Simulation summary

EAM (force field) gives Ag (Fm-3m) a relative total energy (R-3m phase taken as zero) of -0.80 meV/atom.